First-principles data

* platinum diarsenide [Pa-3]: DFT-HSE06 theoretical smallest direct gap 1.458 eV